Task: estimate the DFT (PBEsol) result for a single Ir adatom at a B step (with a triangular microfacet), with In in every second site of its edge, of Ir(111) (remark: the same calculation in r2SCAN+rVV10 missed its lab check on metal adatoms; the adatom is metastable, as it's lower once it enters or rearranges the surface; the added element's arrangement is assumed).
Answer: adsorption energy at the step's foot, from the free atom (negative if bound) -7.212 eV